| formula | system | method | remark | result |
|---|---|---|---|---|
| oxygen-deficient, strontium-doped HfO$_2$ in the polar Pca21 structure (compensating vacancies on 3.12% of O sites, dopants on 6.25% of cation sites and filling adjacent cation layers one by one along the c axis) | stress-free, Hf30Sr2O62 cell, single domain, axis 1 the long one and 3 along the polarization as counted from fluorite | PBEsol | not checked against measurements | elastic constant C11 363 GPa; elastic constant C22 338 GPa; elastic constant C33 361 GPa; elastic constant C23 115 GPa; elastic constant C13 117 GPa; elastic constant C12 141 GPa |
| wurtzite AlN with Zn on 4.17% of the cation sites and O on 4.17% of the anion sites | stress-free, one quasi-random Al46Zn2N46O2 cell, single domain | HSE06 | not checked against measurements | elastic constant C11 393 GPa; elastic constant C12 138 GPa; elastic constant C13 109 GPa; elastic constant C33 373 GPa; elastic constant C44 118 GPa |
| Ce-doped o-HfO$_2$ (Pca2₁) at 6.25% of the cation sites, with the dopants layered in successive adjacent cation planes perpendicular to b | stress-free, Hf30Ce2O64 cell, single domain, axis 1 the long one and 3 along the polarization as counted from fluorite | r2SCAN+rVV10 | not checked against measurements | elastic constant C11 396 GPa; elastic constant C22 407 GPa; elastic constant C33 392 GPa; elastic constant C23 134 GPa; elastic constant C13 119 GPa; elastic constant C12 157 GPa |
| polar orthorhombic (Pca21) Hf0.5Zr0.5O2 with Al on 6.25% of the cation sites, Sc on 6.25% of the cation sites and compensating vacancies on 3.12% of the O sites | stress-free, one quasi-random Hf14Zr14Al2Sc2O62 cell, single domain, axis 1 the long one and 3 along the polarization as counted from fluorite | PBEsol | not checked against measurements; a more distorted form of the stress-free polar phase is lower | elastic constant C11 322 GPa; elastic constant C22 364 GPa; elastic constant C33 355 GPa; elastic constant C23 120 GPa; elastic constant C13 98 GPa; elastic constant C12 131 GPa |
| wurtzite AlN with 4.17% Zn and 2.08% V on the cation sublattice | stress-free, one quasi-random Al45Zn2VN48 cell, single domain | HSE06 | not checked against measurements | elastic constant C11 392 GPa; elastic constant C12 140 GPa; elastic constant C13 111 GPa; elastic constant C33 365 GPa; elastic constant C44 117 GPa |
| wurtzite AlN with 16.7% Zn and 16.7% Zr on the cation sublattice | (0001) film at -1% biaxial strain, one quasi-random Al32Zn8Zr8N48 cell, single domain | r2SCAN+rVV10 | not checked against measurements | elastic constant C11 323 GPa; elastic constant C12 152 GPa; elastic constant C13 126 GPa; elastic constant C33 290 GPa; elastic constant C44 87 GPa |
| Cr-doped polar orthorhombic ZrO$_2$ (Pca2₁) with Cr on 12.5% of cation sites and charge-compensating vacancies on 3.12% of O sites | stress-free, one quasi-random Zr28Cr4O62 cell, single domain, axis 1 the long one and 3 along the polarization as counted from fluorite | r2SCAN+rVV10 | not checked against measurements | elastic constant C11 342 GPa; elastic constant C22 366 GPa; elastic constant C33 372 GPa; elastic constant C23 133 GPa; elastic constant C13 113 GPa; elastic constant C12 143 GPa |
| polar orthorhombic (Pca21) Hf0.5Zr0.5O2 with Si on 6.25% of the cation sites | (001) film at -3% biaxial strain, one quasi-random Hf15Zr15Si2O64 cell, single domain, axis 1 the long one and 3 along the polarization as counted from fluorite | PBEsol | not checked against measurements | elastic constant C11 438 GPa; elastic constant C22 364 GPa; elastic constant C33 357 GPa; elastic constant C23 155 GPa; elastic constant C13 136 GPa; elastic constant C12 201 GPa |